Simulation summary

Formula & Symmetry & System & Theory & Square root of the one-axis MSD of oxygen atoms at 0 K calculated with r²SCAN+U [angstrom] & Square root of the one-axis MSD of oxygen atoms at 298 K calculated with r²SCAN+U [angstrom] \\
\hline
NiMn4O5 & R-3m & element: O & harmonic phonons (r²SCAN+U, with PBEsol+U's Born charges) & 0.0567 & 0.077 \\